{"compound": "bare Pt(111) substrate", "system": "ordered monolayer of the thiol C2H6S (R-SH → RS* + ½ H2, R = ethyl), 5 molecules per square nanometre, with 1 in the computational cell", "method": "optB88-vdW on rev-vdW-DF2 geometries", "remark": "not checked against measurements; noisy by about 0.05 eV", "work function of the unfunctionalized surface [eV]": 6.01}
{"compound": "bare (001) face of tetragonal W2N adopting the β-Mo2N structure", "system": "ordered monolayer of the thiol C6H6S (R-SH → RS* + ½ H2, R = phenyl), 3.64 molecules per square nanometre, with 2 in the computational cell", "method": "r2SCAN+rVV10 on rev-vdW-DF2 geometries", "remark": "not checked against measurements", "work function of the unfunctionalized surface [eV]": 3.92}
{"compound": "bare Ni(111) substrate", "system": "ordered monolayer of the thiol C6H6S (R-SH → RS* + ½ H2, R = phenyl), 3.21 molecules per square nanometre, with 1 in the computational cell", "method": "r2SCAN+rVV10 on rev-vdW-DF2 geometries", "remark": "not checked against measurements", "work function of the unfunctionalized surface [eV]": 5.01}
{"compound": "bare Al(111)", "system": "ordered monolayer of the thiol C12H10S (R-SH → RS* + ½ H2, R = biphenyl-4-yl), 4.84 molecules per nm², 2 per cell", "method": "BEEF-vdW on rev-vdW-DF2 geometries", "remark": "not checked against measurements", "work function of the unfunctionalized surface [eV]": 4.27}
{"compound": "bare Cu(100) substrate", "system": "ordered monolayer of the phosphonic acid C6H2F5O3P (R-PO(OH)2 → RPO3H* + ½ H2, R = pentafluorophenyl), 3.94 molecules per square nanometre, with 2 in the computational cell", "method": "optB88-vdW on rev-vdW-DF2 geometries", "remark": "not checked against measurements; noisy by about 0.05 eV", "work function of the unfunctionalized surface [eV]": 4.86}
{"compound": "bare (001) facet of the β polymorph of Mo2N", "system": "ordered monolayer of the amine C4H11N (R-NH2 → RNH2*, R = butyl), 3.69 molecules per square nanometre, with 2 in the computational cell", "method": "optB88-vdW on rev-vdW-DF2 geometries", "remark": "not checked against measurements; r2SCAN+rVV10's magnetism here may be an artefact; noisy by about 0.05 eV", "work function of the unfunctionalized surface [eV]": 4.15}
{"compound": "bare Co(0001) substrate", "system": "ordered monolayer of the phosphonic acid C7H9O3P (R-PO(OH)2 → RPO3H* + ½ H2, R = benzyl), 3.81 molecules per square nanometre, with 2 in the computational cell", "method": "optB88-vdW on rev-vdW-DF2 geometries", "remark": "not checked against measurements; noisy by about 0.05 eV", "work function of the unfunctionalized surface [eV]": 5.23}
{"compound": "bare Au(111) substrate", "system": "ordered monolayer of the carboxylic acid C11H5F17O2 (R-COOH → RCOO* + ½ H2, R = 1H,1H,2H,2H-perfluorodecyl), 2.29 molecules per square nanometre, with 1 in the computational cell", "method": "optB88-vdW on rev-vdW-DF2 geometries", "remark": "not checked against measurements; noisy by about 0.05 eV; without the herringbone reconstruction", "work function of the unfunctionalized surface [eV]": 5.50}
{"compound": "bare Rh(111) substrate", "system": "ordered monolayer of the amine C6H7N (R-NH2 → RNH2*, R = phenyl), 3.22 molecules per square nanometre, with 1 in the computational cell", "method": "optB88-vdW on rev-vdW-DF2 geometries", "remark": "not checked against measurements; noisy by about 0.05 eV", "work function of the unfunctionalized surface [eV]": 5.47}
{"compound": "adsorbate-free RuAl(110)", "system": "ordered monolayer of the carboxylic acid C12H25NO2 (R-COOH → RCOO* + ½ H2, R = 11-aminoundecyl), 3.99 molecules per square nanometre, with 1 in the computational cell", "method": "optB88-vdW on rev-vdW-DF2 geometries", "remark": "not checked against measurements; r2SCAN+rVV10's magnetism here may be an artefact; noisy by about 0.05 eV", "work function of the unfunctionalized surface [eV]": 4.91}
{"compound": "adsorbate-free TiN(100)", "system": "ordered monolayer of the alcohol C4H10O (R-OH → RO* + ½ H2, R = butyl), 3.74 molecules per square nanometre, with 1 in the computational cell", "method": "optB88-vdW on rev-vdW-DF2 geometries", "remark": "not checked against measurements; noisy by about 0.05 eV", "work function of the unfunctionalized surface [eV]": 3.20}
{"compound": "bare W(110) substrate", "system": "ordered monolayer of the carboxylic acid C7H5F9O2 (R-COOH → RCOO* + ½ H2, R = 1H,1H,2H,2H-perfluorohexyl), 2.36 molecules per square nanometre, with 1 in the computational cell", "method": "rev-vdW-DF2", "remark": "not checked against measurements", "work function of the unfunctionalized surface [eV]": 5.07}